{"compound": "Hf6P3Se4S2", "space_group": "C2/m, No. 12", "method": "r2SCAN+D3(BJ)", "ρ [g/cm³]": 8.038, "average distance from each atom to its closest neighbor [Å]": 2.576, "length of lattice vector a [Å]": 6.351, "b [Å]": 11.00, "lattice constant c [Å]": 9.360, "∠(a, c) of the conventional cell [degrees]": 102.8}
{"compound": "Sn4CoMn", "system": "(100)-oriented slab, ≈10 Å thick, Sn → In substitution at the outermost Sn sites", "method": "HSE06 hybrid DFT", "net magnetic moment μ [Bohr magnetons per atom]": 0.9}
{"compound": "ordered SnS0.5Se0.5", "space_group": "R3m, No. 160", "system": "neutral S_Sn center (next to 3 S), 28-atom host supercell, chemical potentials taken from the elemental phases", "method": "PET-MAD-S 1.6 (machine-learned potential)", "remark": "doubtful: it includes the strain energy of another functional's geometry", "defect formation energy [eV]": 1.0}
{"compound": "Au2BaP4", "space_group": "Fddd, No. 70", "system": "(100) slab, 8.2 Å thick film", "method": "PET-OMAD-S (machine-learned potential)", "surface formation energy [J/m^2]": 0.9}
{"compound": "MgY4Zn2Al", "space_group": "R-3m", "system": "Sc substituting for Y (14-fold site), 1 in 16", "method": "MACE-MPA-0 (machine-learned potential)", "ΔE_sub [eV]": 0.2}
{"compound": "AlGaZn2Zr2", "system": "(11-20)-oriented slab, thickness ≈ 8 Å", "method": "DFT (PBEsol)", "calculated energy gap [eV]": 0.0}
{"compound": "Sr2CuZn7", "space_group": "C222", "system": "Ni substituting for Zn (site 4 of 5), 1 in 21", "method": "r2SCAN meta-GGA", "density of states within about 0.4 eV of the Fermi energy [states/eV per atom]": 0.489}
{"compound": "Ga4BAs3Sb2", "space_group": "R3m", "system": "(11-20) surface, 8.0 Å film", "method": "DFT (PBEsol)", "electron affinity [eV]": 4.3}
{"compound": "Pt2SnTiS8", "space_group": "P2/m, No. 10", "system": "neutral S_Pt center (site 2 of 2), 24-atom host supercell, chemical potentials taken from the elemental phases", "method": "revTPSS", "remark": "doubtful: it includes the strain energy of another functional's geometry", "defect formation energy [eV]": 2.5}
{"compound": "MgSiPAs", "space_group": "Cc, No. 9", "system": "(010) slab, 16.5 Å thick film", "method": "HSE06 hybrid DFT", "average distance from each atom to its closest neighbor [Å]": 2.341, "height difference between the highest and lowest nuclei in the film [Å]": 15.32, "separation of the closest pair of atoms [Å]": 2.219}
{"compound": "Lu3YS4Te2", "space_group": "C2, No. 5", "method": "B3LYP", "remark": "doubtful: it includes the strain energy of another functional's geometry", "alloy formation enthalpy from the Immm parent compounds Lu2S2Te and Y2S2Te [meV atom⁻¹]": 0.568}
{"compound": "AgCu2GaS4", "space_group": "Pmn21", "system": "Cd substituting for Ga, 1 in 4", "method": "r2SCAN+SOC", "density of states within about 0.4 eV of the Fermi energy [states/eV per atom]": 0.666}